DFT results

hexagonal Ni2In, at 4 GPa by PBE -> volumetric strain -2.790 %